DFT results

- intermediate in the gas-phase protonolysis reaction Rh(CH$_2$CHCH$_2$)(CO)$_2$ + HI → RhI(CO)$_2$ + CH$_3$CHCH$_2$, singlet state, reacting bonds present: old Rh–C and new Rh–I only: ωB97X-D3(BJ) S$_{rel}$ (298 K, 1 bar, separated reactants as zero) -146.0 J/(mol K), length of the additional Rh-H bond between the two reactants 1.55 Å, Mayer bond order of the additional Rh–H bond between the two reactants 0.84, Hirshfeld partial charge summed over the first reactant's atoms 0.38 e
- the reactant complex of the gas-phase reaction HfCp2Cl2 + C6H5OH → Hf(OC6H5)CpCl2 + CpH, singlet; second reactant: a molecular model of a phenolic hydroxyl; surface modeled: an oxidised carbon mask, or a resist: ωB97X-D3(BJ) S$_{rel}$ (298 K, 1 bar, separated reactants as zero) -177.4 J/(mol K), Hirshfeld partial charge summed over the first reactant's atoms 0.03 e
- pre-reactive complex for WCl$_5$ + cyclo-(CH$_2$SiH$_2$CH$_2$SiH$_2$) → W(CH$_2$SiH$_2$CH$_2$SiH$_2$Cl)Cl$_4$ (gas phase), doublet; second reactant: a molecular model of a carbosilane ring of two Si; surface modeled: a low-k organosilicate: ωB97X-D3(BJ) S$_{rel}$ (298 K, 1 bar, separated reactants as zero) -169.4 J/(mol K), length of the additional W-Si bond between the two reactants 3.24 Å, Mayer bond order of the additional W–Si bond between the two reactants 0.17, length of the additional W-H bond between the two reactants 1.94 Å, Mayer bond order of the additional W–H bond between the two reactants 0.30, Hirshfeld partial charge summed over the first reactant's atoms -0.10 e
- exit-channel complex of the gas-phase RuF5 + AlH(CH3)2 → RuHF4 + Al(CH3)2F ligand exchange, quartet: ωB97X-D3(BJ) (ωB97X-V for some structures) S$_{rel}$ (298 K, 1 bar, separated reactants as zero) -139.5 J/(mol K)
- product-complex minimum on the gas-phase potential energy surface for the protolysis Rh(CH$_2$CHCH$_2$)(CO)$_2$ + HCOOH → Rh(HCOO)(CO)$_2$ + CH$_3$CHCH$_2$, S = 0: ωB97X-D3(BJ) S$_{rel}$ (298 K, 1 bar, separated reactants as zero) -158.2 J/(mol K), Hirshfeld partial charge summed over the first reactant's atoms 0.34 e
- the product complex of the gas-phase reaction Hf(MeCp)2(CH3)2 + HOSiH2OSiH2OH → Hf(OSiH2OSiH2OH)(MeCp)(CH3)2 + MeCpH, singlet; second reactant: a molecular model of a pair of neighbouring silanols; surface modeled: silica; MeCpH: 1-methylcyclopentadiene: ωB97X-D3(BJ) S$_{rel}$ (298 K, 1 bar, separated reactants as zero) -189.2 J/(mol K), length of the additional Hf-O bond between the two reactants 2.45 Å, Mayer bond order of the additional Hf–O bond between the two reactants 0.27, Hirshfeld partial charge summed over the first reactant's atoms 0.19 e
- product-side complex on the gas-phase ligand-exchange pathway from Rh(CH$_2$CHCH$_2$)$_3$ + BH$_3$ to RhH(CH$_2$CHCH$_2$)$_2$ + BH$_2$CH$_2$CHCH$_2$, S = 0: ωB97X-D3(BJ) S$_{rel}$ (298 K, 1 bar, separated reactants as zero) -139.5 J/(mol K), length of the additional Rh-B bond between the two reactants 2.22 Å, Mayer bond order of the additional Rh–B bond between the two reactants 0.37, length of the additional Rh-H bond between the two reactants 1.77 Å, Mayer bond order of the additional Rh–H bond between the two reactants 0.32, Hirshfeld partial charge summed over the first reactant's atoms 0.24 e
- product complex (PC) for RhCl(PF3)2 + HI → RhI(PF3)2 + HCl (protolysis, gas phase), singlet: ωB97X-D3(BJ) S$_{rel}$ (298 K, 1 bar, separated reactants as zero) -148.6 J/(mol K), Hirshfeld partial charge summed over the first reactant's atoms 0.12 e
- reactant complex (RC) for the insertion reaction Al(CH$_3$)$_2$Cl + SiF$_2$ → Al(SiF$_2$CH$_3$)(CH$_3$)Cl in the gas phase, S = 0: ωB97X-D3(BJ) S$_{rel}$ (298 K, 1 bar, separated reactants as zero) -167.8 J/(mol K), length of the additional Al-F bond between the two reactants 1.87 Å, Mayer bond order of the additional Al–F bond between the two reactants 0.50, length of the additional Cl-Si bond between the two reactants 2.40 Å, Mayer bond order of the additional Cl–Si bond between the two reactants 0.61, Hirshfeld partial charge summed over the first reactant's atoms 0.03 e
- the reactant complex of the gas-phase reaction Si(CH3)3(OCH3) + Si(OH)(NH2)3 → Si(CH3)3(OSi(NH2)3) + CH3OH, singlet; second reactant: a molecular model of a silanol on nitride; surface modeled: silicon nitride: ωB97X-D3(BJ) S$_{rel}$ (298 K, 1 bar, separated reactants as zero) -171.5 J/(mol K), Hirshfeld partial charge summed over the first reactant's atoms 0.07 e
- product complex of the gas-phase abstraction MoH2Cp2 + Cl → MoHCp2 + HCl, doublet spin state: ωB97X-D3(BJ) S$_{rel}$ (298 K, 1 bar, separated reactants as zero) -93.4 J/(mol K), Hirshfeld partial charge summed over the first reactant's atoms 0.19 e, α minus β electron population on the first reactant's atoms 1.00
- an intermediate of the gas-phase ligand exchange Al(CH3CH(CH3)O)(CH3)2 + AlCl3 → Al(CH3CH(CH3)O)(CH3)Cl + Al(CH3)Cl2, singlet, with both the old and the new bonds: ωB97X-D3(BJ) S$_{rel}$ (298 K, 1 bar, separated reactants as zero) -201.6 J/(mol K), Al-Al bond length for the extra bond linking the two reactants 2.78 Å, Mayer BO of the additional intermolecular Al-Al bond between the reactants 0.15, Hirshfeld partial charge summed over the first reactant's atoms 0.09 e
- product-side complex on the gas-phase ligand-exchange pathway from GeCl$_4$ + AlI$_3$ to GeCl$_3$I + AlClI$_2$, S = 0: ωB97X-D3(BJ) S$_{rel}$ (298 K, 1 bar, separated reactants as zero) -150.8 J/(mol K), length of the additional Cl-Al bond between the two reactants 2.46 Å, Mayer bond order of the additional Cl–Al bond between the two reactants 0.45, Hirshfeld partial charge summed over the first reactant's atoms 0.00 e
- reactant complex (RC) for the insertion reaction AlH(CH$_3$)$_2$ + SiH$_2$ → Al(SiH$_3$)(CH$_3$)$_2$ in the gas phase, S = 0: ωB97X-D3(BJ) S$_{rel}$ (298 K, 1 bar, separated reactants as zero) -170.7 J/(mol K), length of the additional Al-H bond between the two reactants 1.77 Å, Mayer bond order of the additional Al–H bond between the two reactants 0.39, length of the additional C-Si bond between the two reactants 2.04 Å, Mayer bond order of the additional C–Si bond between the two reactants 0.78, Hirshfeld partial charge summed over the first reactant's atoms 0.10 e
- reactant complex (RC) for the insertion reaction BBr$_3$ + SiH$_2$ → BBr$_2$SiH$_2$Br in the gas phase, S = 0: ωB97X-D3(BJ) S$_{rel}$ (298 K, 1 bar, separated reactants as zero) -145.0 J/(mol K), length of the additional B-H bond between the two reactants 1.30 Å, Mayer bond order of the additional B–H bond between the two reactants 0.53, Hirshfeld partial charge summed over the first reactant's atoms -0.08 e
- gas-phase adduct of RhCl(PF3)2 with N2H4 preceding protonolysis to Rh(NH2NH)(PF3)2 and HCl, singlet: ωB97X-D3(BJ) S$_{rel}$ (298 K, 1 bar, separated reactants as zero) -169.5 J/(mol K), Hirshfeld partial charge summed over the first reactant's atoms -0.21 e
- intermediate (IM) formed from ScCl$_3$ and SiF$_2$ en route to the insertion product Sc(SiClF$_2$)Cl$_2$ in the gas phase, singlet, both breaking and forming bonds present: ωB97X-D3(BJ) S$_{rel}$ (298 K, 1 bar, separated reactants as zero) -154.6 J/(mol K), scandium–fluorine interatomic distance (shorter additional reactant–reactant bond) 2.15 Å, Mayer bond order of the shorter additional Sc-F bond between the two reactants 0.29, Sc···F separation in the longer of the additional bonds joining the reactants 2.42 Å, bond order (Mayer) of the longer extra scandium–fluorine bond joining the two reactants 0.17, Hirshfeld partial charge summed over the first reactant's atoms -0.02 e
- reactant complex of the gas-phase abstraction Ru(dmbd)(CO)3 + Cl → Ru(CH3C(CH2)C(CH2)CH2)(CO)3 + HCl, doublet; dmbd: 2,3-dimethylbutadiene: ωB97X-D3(BJ) S$_{rel}$ (298 K, 1 bar, separated reactants as zero) -100.6 J/(mol K), length of the additional Ru-Cl bond between the two reactants 2.40 Å, Mayer bond order of the additional Ru–Cl bond between the two reactants 0.81, Hirshfeld partial charge summed over the first reactant's atoms 0.35 e, α minus β electron population on the first reactant's atoms 0.96
- reactant complex of the gas-phase reaction CoCp(CO) + Si(NH2)4 → CoH(NHSi(NH2)3)Cp(CO), triplet; second reactant: a molecular model of an amino group; surface modeled: silicon nitride: ωB97X-D3(BJ) S$_{rel}$ (298 K, 1 bar, separated reactants as zero) -153.9 J/(mol K), Hirshfeld partial charge summed over the first reactant's atoms -0.18 e, α minus β electron population on the first reactant's atoms 1.95
- the reactant complex of the gas-phase ligand exchange RuCl4 + SiH3N(CH3)2 → Ru(N(CH3)2)Cl3 + SiH3Cl, singlet: ωB97X-D3(BJ) (remark: a ground state's spin is unsure) S$_{rel}$ (298 K, 1 bar, separated reactants as zero) -189.1 J/(mol K)
- the reactant complex of the gas-phase abstraction TaI5 + SiCl3 → TaI4 + SiCl3I, doublet: ωB97X-D3(BJ) S$_{rel}$ (298 K, 1 bar, separated reactants as zero) -147.0 J/(mol K), Hirshfeld partial charge summed over the first reactant's atoms 0.00 e, α minus β electron population on the first reactant's atoms 0.01
- the product complex of the gas-phase abstraction TaBr5 + SiCl3 → TaBr4 + SiBrCl3, doublet: ωB97X-D3(BJ) S$_{rel}$ (298 K, 1 bar, separated reactants as zero) -170.8 J/(mol K), length of the additional Ta-Cl bond between the two reactants 2.84 Å, Mayer bond order of the additional Ta–Cl bond between the two reactants 0.24, Hirshfeld partial charge summed over the first reactant's atoms -0.26 e, α minus β electron population on the first reactant's atoms 0.96
- an intermediate of the gas-phase ligand exchange TaBr5 + AlH3 → TaHBr4 + AlH2Br, singlet, with both the old and the new bonds: ωB97X-D3(BJ) S$_{rel}$ (298 K, 1 bar, separated reactants as zero) -146.6 J/(mol K), length of the additional Ta-Al bond between the two reactants 3.10 Å, Mayer bond order of the additional Ta–Al bond between the two reactants 0.20, Hirshfeld partial charge summed over the first reactant's atoms 0.09 e
- reactant-complex minimum on the gas-phase potential energy surface for Al(CH$_3$)$_3$ + SiH(OSiH$_3$)$_3$ → Al(Si(OSiH$_3$)$_3$)(CH$_3$)$_2$ + CH$_4$, singlet; second reactant: a molecular model of a hydride; surface modeled: silica: ωB97X-D3(BJ) S$_{rel}$ (298 K, 1 bar, separated reactants as zero) -187.0 J/(mol K), length of the additional Al-O bond between the two reactants 2.03 Å, Mayer bond order of the additional Al–O bond between the two reactants 0.36, Hirshfeld partial charge summed over the first reactant's atoms -0.22 e
- entrance complex for the Zn(CH$_2$)(CH$_3$) + H$_2$ abstraction channel of the gas-phase H + Zn(CH$_3$)$_2$ reaction, doublet spin state: ωB97X-D3(BJ) S$_{rel}$ (298 K, 1 bar, separated reactants as zero) -62.0 J/(mol K), length of the additional Zn-H bond between the two reactants 1.55 Å, Mayer bond order of the additional Zn–H bond between the two reactants 0.93, Hirshfeld partial charge summed over the first reactant's atoms 0.19 e, α minus β electron population on the first reactant's atoms 0.98
- product complex of the gas-phase ligand exchange TaF5 + Al(N(CH3)2)3 → Ta(N(CH3)2)F4 + Al(N(CH3)2)2F, S = 0: ωB97X-D3(BJ) S$_{rel}$ (298 K, 1 bar, separated reactants as zero) -201.8 J/(mol K), length of the additional Ta-N bond between the two reactants 2.19 Å, Mayer bond order of the additional Ta–N bond between the two reactants 0.67, Hirshfeld partial charge summed over the first reactant's atoms -0.26 e
- precursor complex for gas-phase formation of W(NH$_2$NH)(OH)Cl$_4$ by addition of WOCl$_4$ and N$_2$H$_4$, S = 0: ωB97X-D3(BJ) S$_{rel}$ (298 K, 1 bar, separated reactants as zero) -155.1 J/(mol K), Hirshfeld partial charge summed over the first reactant's atoms -0.28 e
- gas-phase encounter complex of HfCl$_4$ and Si(NH$_2$)$_3$ leading to HfCl$_3$ and SiCl(NH$_2$)$_3$, doublet; second reactant: a molecular model of a K centre, which is a threefold Si with an unpaired electron; surface modeled: silicon nitride: ωB97X-D3(BJ) S$_{rel}$ (298 K, 1 bar, separated reactants as zero) -181.4 J/(mol K), hafnium–nitrogen interatomic distance (shorter additional reactant–reactant bond) 2.38 Å, Mayer bond order of the shorter additional Hf-N bond between the two reactants 0.42, Hf···N separation in the longer of the additional bonds joining the reactants 2.39 Å, bond order (Mayer) of the longer extra hafnium–nitrogen bond joining the two reactants 0.41, Hirshfeld partial charge summed over the first reactant's atoms -0.41 e
- the reactant complex of the gas-phase abstraction CuCl + H → Cu + HCl, doublet: ωB97X-D3(BJ) S$_{rel}$ (298 K, 1 bar, separated reactants as zero) -92.9 J/(mol K), length of the additional Cu-H bond between the two reactants 1.48 Å, Mayer bond order of the additional Cu–H bond between the two reactants 0.92, Hirshfeld partial charge summed over the first reactant's atoms 0.16 e, α minus β electron population on the first reactant's atoms 0.83
- reactant complex of the gas-phase ligand exchange Rh(acac)(cod) + Zn(C2H5)2 → Rh(C2H5)(cod) + Zn(C2H5)(acac), singlet; acac: acetylacetonate, cod: 1,5-cyclooctadiene: ωB97X-D3(BJ) S$_{rel}$ (298 K, 1 bar, separated reactants as zero) -192.2 J/(mol K), Hirshfeld partial charge summed over the first reactant's atoms 0.12 e
- reactant complex of the gas-phase reaction Si(CH3)3(NHSi(CH3)3) + Si(OH)3(Si(OH)3) → Si(CH3)3(Si(OH)3) + Si(CH3)3(NHSi(OH)3), singlet; second reactant: a molecular model of an oxygen vacancy, which is an Si-Si bond; surface modeled: silica: ωB97X-D3(BJ) S$_{rel}$ (298 K, 1 bar, separated reactants as zero) -190.0 J/(mol K), Hirshfeld partial charge summed over the first reactant's atoms 0.04 e
- reactant complex of the gas-phase abstraction Pt(MeCp)(CH3)3 + NH2 → Pt(cyclo[C(CH2)CHCHCHCH])(CH3)3 + NH3, doublet spin state: ωB97X-D3(BJ) S$_{rel}$ (298 K, 1 bar, separated reactants as zero) -124.5 J/(mol K), Hirshfeld partial charge summed over the first reactant's atoms 0.00 e, α minus β electron population on the first reactant's atoms 0.02